[hybrid DFT (HSE06)] NaBe2AlSe4 (space group I-4, No. 82): volume per atom = 21.2 Å3/atom